Calculated properties

formula	case	method	remark	segregation energy from a substitutional site in bulk NiAl (negative if bound) [eV]
NiAl (CsCl prototype), Σ5 (210)[001] symmetric tilt GB, P on Ni site	substituting for Ni 0.3 Å from the boundary plane, one solute atom per 0.73 nm²	r²SCAN	not checked against measurements	-1.49